Cs4ZnO3 (P2_1/c) by r²SCAN -> magnetic moment per atom 0.00 μB per atom
GaZr31N32 (Pm-3m) by r²SCAN -> incompressibility 260 GPa